crystal	space group	case	method	remark	result
WSiC₂	R3m	neutral missing silicon atom, supercell of 28 atoms	PBE	-	electronic DOS in a window of about ±0.4 eV centered on the Fermi energy 0.374 states/eV per atom
RuCo₅Al₆	P4/mmm	manganese substitutional on cobalt (site 1 of 3), 1/10 substitution	LDA	-	electronic DOS in a window of about ±0.4 eV centered on the Fermi energy 0.533 states/eV per atom; spin polarization near the Fermi level -20.76 %; net magnetic moment of the simulation cell (spin only) 1.92 Bohr magnetons; maximum spin magnetic moment on a single atom 1.830 Bohr magnetons
PtSeTe	P3m1	sheet, 5-layer	PBE+D3(BJ)	-	cleavage energy 0.9 J/m^2
Sr₄HfZrSn₂O₁₂	I4/m	-	MACE-MPA-0+D3(BJ) (machine-learned potential)	-	heat of formation -3.0 eV atom⁻¹
BiSbSe₂Te	C2/m	-	PBE+D3(BJ)	doubtful: the gap is so narrow that the bands may be inverted	me* 0.11 mₑ
GaCCl	P-3m1	sheet, 2 layers	LDA	-	cleavage energy 0.2 J/m^2
KO3Cl	-	(010) film, about 11 Å thick	PBEsol	-	electron affinity χ 1.6 eV
PbBiFeTiO₆	Imm2	-	mBJ	-	net magnetization 0.5 Bohr magnetons per atom